1. (111)-oriented La₄As₃ surface (I4̄3d, #220): r2SCAN meta-GGA surface energy σ 0.98 J/m²